First-principles data

DFT (r2SCAN) gives Mg2Pd2In (Fdd2) a Pd 4d PDOS per atom integrated over occupied states of 9.5, a centroid of the occupied Pd 4d PDOS (E_F = 0) of -3.00 eV, an In 5s PDOS per atom integrated over occupied states of 1.4, a centroid of the occupied In 5s PDOS (E_F = 0) of -5.91 eV, an In 5p PDOS per atom integrated over occupied states of 2.9 and a centroid of the occupied In 5p PDOS (E_F = 0) of -2.87 eV.

DFT (r2SCAN) predicts that monoclinic Sr2PtAu2 (No. 12) has an ε_2^inter(3 eV) of 9.0 and an ε_2^inter(5 eV) of 4.6.

DFT (r2SCAN) predicts that Cu3Te2Se (Imm2) has a luminous transmittance T_lum for a 10 nm thin film of 85 %, a width of the hyperbolic region of 0.02 eV and a ⟨ε_2^inter⟩ (800–2500 nm) of 16.

r2SCAN+U gives rhombohedral Ba7Fe5Ge2O20 (No. 166) a formation energy from the elements of -2.4 eV per atom.

DFT (r2SCAN) gives monoclinic CsLiZn2H6 (No. 15) a nearest-neighbour Zn–H distance of 1.57 Å, a nearest-neighbour Li–H distance of 1.82 Å and a nearest-neighbour Cs–H distance of 3.02 Å.

hybrid DFT (HSE06) predicts that AgHg4F10 (C2/m) has a calculated smallest direct band-gap energy E_g,dir of 2.55 eV and a calculated E_g^SOC of 2.53 eV.

r2SCAN+rVV10 gives Ca3BN2I3 (R32) a hole effective mass in the ab plane of 21 m_0 and a hole effective mass along the c axis of 3.9 m_0.

r2SCAN+rVV10 gives CsSeH (P21/m) a calculated smallest direct band-gap energy E_g,dir of 2.88 eV.

r2SCAN+U predicts that orthorhombic RaYb2CoO5 (No. 71) has an average QTAIM charge of Ra of 1.57 e, an average QTAIM charge of Yb of 2.10 e, an average QTAIM charge of Co of 1.32 e and an average QTAIM charge of O of -1.42 e.

DFT (r2SCAN) gives DyOF (R-3m) an electron effective mass m* of 1.30 m_0.

DFT (r2SCAN) gives Ca2Mg2PuN4 (C2/m) a hull distance of 29 meV/atom, an energy of cohesion of 4.49 eV per atom, a mass density of 5.22 g/cm^3 and an E_form (SOC) of -1.176 eV per atom.

DFT (r2SCAN) predicts that orthorhombic PdIn3 (No. 63) has a nearest-neighbour Pd–In distance of 2.78 Å.

r2SCAN+U predicts that orthorhombic LaCo2CmO6 (No. 26) has a mean atomic volume of 11 Å³/atom.

DFT (r2SCAN) predicts that tetragonal Pt8Ga (No. 139) (remark: metallic, and in good metals electrons carry most of the heat) has a Pugh's ratio B/G of 3.99, a longitudinal elastic wave velocity (v_l) of 4.18 km s⁻¹, a S-wave velocity V_S of 1.81 km s⁻¹, an average sound speed v_avg of 2.04 km s⁻¹, a Debye temperature (Θ_D) of 246 K and a lower limit of lattice thermal conductivity of 0.71 W/m-K.

r2SCAN+rVV10 gives hexagonal W2Se3S (No. 187) an electron effective mass m* of 0.43 m_0.

DFT (r2SCAN) predicts that triclinic Ta3NbAu (No. 2) has an ε_1 at 633 nm of -8.1 and an ε″(633 nm) of 24.